First-principles data

gaseous PtI2, name: platinum diiodide
functional: ωB97M-V//ωB97X-D3(BJ)
proportion of Pt 5d character in the extra electron's orbital in the optimised anion structure: 61 %
proportion of I 5p character in the extra electron's orbital in the optimised anion structure: 38 %
rms radius of the added electron's orbital at the anion equilibrium geometry: 2.1 angstrom